Computed values

An inhibitor layer of butanethiol (bound by BuSH → C4H9S* + ½ H2) on Ru(0001), with a full layer of H in fcc hollows (1.57 nm² cell) was studied in r²SCAN+rVV10 (remark: this method missed its lab check on layers' densities and losses; this layer may not form), where its differential adsorption reaction energy per molecule, 0 → 0.6 molecules/nm² (negative = exothermic) equals -0.57 eV.

Within rev-vdW-DF2//r²SCAN+rVV10, an inhibitor layer of acetic acid (bound by AcOH → C2H3O2* + ½ H2) on bare cubic TaN(100), distorted (1.54 nm² supercell) (remark: r2SCAN+rVV10 missed its lab check on layers' densities and losses; its electronic state is in doubt; r2SCAN+rVV10's magnetism here may be an artefact) is found to have a differential adsorption reaction energy per molecule, 0 → 0.6 molecules/nm² (negative = exothermic) of -3.00 eV.

Within r²SCAN+rVV10, an inhibitor layer of CF3C2H4SH (bound by CF3C2H4SH + OH* → C3H4SF3* + H2O) on amorphous HfO2 with 6.7 OH per nm² (1.19 nm² cell) (remark: this method missed its lab check on layers' densities and losses; one patch of a glass that a learned potential made) is found to have a differential adsorption reaction energy per molecule, 0 → 0.8 molecules/nm² (negative = exothermic) of -0.22 eV.

Within optB88-vdW//r²SCAN+rVV10, an inhibitor layer of (dimethylamino)trimethylsilane (bound by SiMe3(NMe2) → SiC4H12N* + CH3*) on bare W-terminated WC(0001) (0.88 nm² supercell) (remark: r2SCAN+rVV10 missed its lab check on layers' densities and losses; another form of the layer is likelier; sensitive to the site; this form may be reached only by further steps) is found to have a differential adsorption reaction energy per molecule, 0 → 1.1 molecules/nm² (negative = exothermic) of -2.98 eV.

An inhibitor layer of CF3C2H4SH (bound by CF3C2H4SH → C3H4SF3* + ½ H2) on clean TiN (100) facet (1.78 nm² supercell) was studied in optB88-vdW//r²SCAN+rVV10 (remark: r2SCAN+rVV10 missed its lab check on layers' densities and losses), where its differential adsorption reaction energy per molecule, 0 → 0.6 molecules/nm² (negative = exothermic) equals -1.58 eV.

Within RPBE//r²SCAN+rVV10, an inhibitor layer of (dimethylamino)dimethyl(3,3,3-trifluoropropyl)silane (bound by SiMe2(C2H4CF3)(NMe2) → SiC6H13NF3* + CH3*) on pristine W(110) (1.48 nm² supercell) (remark: r2SCAN+rVV10 missed its lab check on layers' densities and losses; this form may be reached only by further steps) is found to have a differential adsorption reaction energy per molecule, 0 → 0.7 molecules/nm² (negative = exothermic) of -0.45 eV.